| Compound | Space group | Case | Method | Remark | Result |
|---|---|---|---|---|---|
| KErO₂ | R-3m, No. 166 | +0.8% uniaxial strain along [0001] | PET-OMat-S (machine-learned potential) | - | energy relative to the unstrained structure 0.418 meV atom⁻¹; uniaxial stress (tension positive) 1.055 GPa |
| Mn2Ga2S5 | P63/mmc | on the lattice of Co2Ga2S5 | HSE06 | - | magnetization M 1.1 Bohr magnetons per atom |
| Sc₅AsO₄ | Immm, No. 71 | - | LDA | doubtful: it includes the strain energy of another functional's geometry | ΔEf -2.8 eV per atom |
| magnesium zirconate | P4mm, No. 99 | - | r²SCAN+D3(BJ) | - | cell volume per atom 14 Å^3/atom |
| PbMn₂SeTe₂ | P3m1, No. 156 | - | HLE17 | not the ground state | magnetization M 1.7 Bohr magnetons per atom |
| In₂HfBr₂I₄ | C2/m, No. 12 | +3% biaxial strain in the (100) plane | MACE-MPA-0 (machine-learned potential) | doubtful: it relaxed to a cell whose proportions differ from the given one's by over 8% | cell volume per atom 45 Å^3/atom |
| Ga₃AlSe₃S | P3m1, No. 156 | - | PET-MAD-S 1.6+D3(BJ) (machine-learned potential) | without LO-TO splitting | maximum zone-center phonon frequency (no LO-TO splitting) 418 cm⁻¹ |
| stannite-type CuMn₂InSe₄ | - | +1% uniaxial strain along [110] | PBEsol+DMFT | - | max. long-lived d moment (PM state) 4.810 μB; instantaneous d-shell moment (maximum over sites) 4.830 μB |
| IrBiS | P2₁3, No. 198 | -3.6% uniaxial strain along [001], other dimensions held | GGA-PBEsol | - | electron band mass 0.39 mₑ |
| LiCuHgSiS₄ | I-4, No. 82 | - | r²SCAN | - | cell volume per atom 20 Å^3/atom |
| Cd₇STe₆ | R3m, No. 160 | +1% biaxial strain in the (0001) plane, other dimensions held | r²SCAN | - | energy relative to the unstrained structure 1.584 meV atom⁻¹; ⟨σ∥⟩ (tension positive) 0.931 GPa |
| Hf3V2C3N2 | I4/mmm | - | r²SCAN | - | N(E) within ~0.2 eV of EF 0.468 states/eV per atom |
| tin disulfide | R-3m, No. 166 | on the lattice of SnSe2 | r²SCAN+D3(BJ) | - | average nearest-neighbour interatomic distance 2.620 Å; mean distance d_avg of the 3 nearest atoms from the S site 2.620 Å |
| Pb2SnSSe2 | P-3m1 | - | HSE06 | doubtful: it includes the strain energy of another functional's geometry | ΔEf -0.5 eV per atom |
| Pb₂TiO₄ | I4/mmm, No. 139 | - | GGA-PBEsol | - | calculated E_gap 1.3 eV |
| Li5AgS4 | C2/m | - | HSE06 | doubtful: it includes the strain energy of another functional's geometry | ΔEf -1.0 eV per atom |
| NiCo₄Ge₂ | R-3m, No. 166 | +1.5% biaxial strain in the (0001) plane | PBEsol+DMFT | - | max. long-lived d moment (PM state) 0.325 μB; instantaneous d-shell moment (maximum over sites) 1.435 μB; quasiparticle mass enhancement 1.703 |
| C₄H₅NO₄S | P-1, No. 2 | +3% biaxial strain in the (001) plane | B3LYP | - | calculated E_gap 5.4 eV |
| FeAuPdMn | I-4m2, No. 119 | - | PET-OMat-S (machine-learned potential) | without LO-TO splitting | maximum zone-center phonon frequency (no LO-TO splitting) 210 cm⁻¹ |
| Mo₂FeTe₄ | P-1, No. 2 | - | GGA-PBEsol | - | ΔEf -0.3 eV per atom |
| KBa₂O₆Br | R-3, No. 148 | on the lattice of KBa2O6I | r²SCAN | doubtful: two programs disagree under PBEsol | hole effective mass (harmonic mean over directions) 4.611 mₑ |
| Ca₂MgHg₄Ga₃ | P-4m2, No. 115 | - | GGA-PBEsol | - | cell volume per atom 22 Å^3/atom |
| LiSb3O4Br2 | Amm2 | -1% biaxial strain in the (100) plane | r²SCAN+D4+SOC | - | hole effective mass (harmonic mean over directions) 0.778 mₑ; energy relative to the unstrained structure 1.569 meV atom⁻¹; ⟨σ∥⟩ (tension positive) -1.488 GPa |
| C₂₃H₁₁F₅O₂S₂ | P-1, No. 2 | at 0.5 GPa | PET-OMat-S+D3(BJ) (machine-learned potential) | without LO-TO splitting | maximum zone-center phonon frequency (no LO-TO splitting) 3215 cm⁻¹ |